Calculated properties

| Compound | Space group | Case | Theory | Remark | ΔE relative to the Cm ordered structure (46% unlike pairs) [meV per atom] |
|---|---|---|---|---|---|
| Mg2CuInSe4 | P1, triclinic | P1 site ordering, fraction of unlike pairs = 54% | HSE | doubtful: it includes the strain energy of another functional's geometry | 15.84 |